Calculated properties

compound; space group; system; method; result
Ca₂Sn₃O₈; C2/m; -2% uniaxial strain along [010]; r2SCAN; "maximum distance from Sn to its first-shell neighbors 2.141 Å; average transverse strain 0.608 %"
MnCo2Sn3; Cmmm; +2% biaxial strain in the (100) plane; r2SCAN; maximum distance from Sn to its first-shell neighbors 3.182 Å
ordered Sn₀.₅Ge₀.₄Si₀.₁; Imm2; at 6 GPa; r2SCAN; "maximum distance from Sn to its first-shell neighbors 2.703 Å; relative volume change -8.502 %"
ordered LaSn₀.₂₅Ge₀.₇₅; Cm; -1% biaxial strain in the (010) plane; r2SCAN; "maximum distance from Sn to its first-shell neighbors 2.855 Å; lattice strain Δd/d0 of the (010) planes 0.692 %"
alpha-tin monosulfide; Pnma; at 1.5 GPa; r2SCAN; "maximum distance from Sn to its first-shell neighbors 2.640 Å; relative volume change -5.067 %"
tin telluride; Pnma; at 2 GPa; r²SCAN+rVV10; "maximum distance from Sn to its first-shell neighbors 2.980 Å; relative volume change -6.586 %"
orthorhombic WSnO₄; -; +1.5% biaxial strain in the (001) plane; HSE06; "maximum distance from Sn to its first-shell neighbors 2.398 Å; lattice strain Δd/d0 of the (001) planes -1.063 %"
Ca2SnTe3; Immm; +1% uniaxial strain along [010]; r2SCAN; "maximum distance from Sn to its first-shell neighbors 3.224 Å; average transverse strain -0.108 %"
SnSi5; Imm2; -4.5% uniaxial strain along [001]; PBEsol; "maximum distance from Sn to its first-shell neighbors 2.577 Å; average transverse strain 1.432 %"